When MoN (molybdenum nitride) (Pnma, no. 62) is calculated with WC (remark: doubtful: it includes the strain energy of another functional's geometry), the E − E(P63/mmc) is -4.08 meV per atom.
When LiS (lithium sulfide) (F-43m, no. 216) is calculated with PET-OMat-S (machine-learned potential), the E − E(P63/mmc) is 593.4 meV per atom.
We ran vdW-DF-C09 on wurtzite ZnTe (P63mc) (remark: doubtful: it includes the strain energy of another functional's geometry) and found that its E − E(P63/mmc) is -193.7 meV per atom.
We ran rSCAN on Pd (Fm-3m, no. 225) (remark: doubtful: it includes the strain energy of another functional's geometry) and found that its E − E(P63/mmc) is -14.69 meV per atom.
When TiO₂ (titanium oxide) (P6₂22, no. 180) (P3221 before optimization) is calculated with r2SCAN, the E − E(P63/mmc) is 3.34 meV per atom.
When γ-N is calculated with rev-vdW-DF2, the E − E(P63/mmc) is -9.60 meV per atom.
When gamma-InSe (R3m) is calculated with optB86b-vdW (remark: doubtful: it includes the strain energy of another functional's geometry), the E − E(P63/mmc) is -1.38 meV per atom.
We ran RPA@r2SCAN on CaH₂ (calcium hydride) (Fm-3m, no. 225) and found that its E − E(P63/mmc) is -60.29 meV per atom.
When wurtzite HgTe is calculated with RPA@r2SCAN (remark: doubtful: it includes the strain energy of another functional's geometry), the E − E(P63/mmc) is -151.4 meV per atom.
We ran AM05 on Y2TeS (R3m) (remark: doubtful: it includes the strain energy of another functional's geometry) and found that its E − E(P63/mmc) is 15.83 meV per atom.
When UPdSn (P6/mmm) is calculated with HISS (remark: doubtful: it includes the strain energy of another functional's geometry), the E − E(P63/mmc) is 380.9 meV per atom.
We ran SCAN on CaHgGe (calcium mercury germanide) (Pnma, no. 62) (remark: doubtful: it includes the strain energy of another functional's geometry) and found that its E − E(P63/mmc) is 22.10 meV per atom.
When Mo₂GaC (molybdenum gallium carbide) (P-6m2, no. 187) is calculated with RPA@r2SCAN, the E − E(P63/mmc) is 54.40 meV per atom.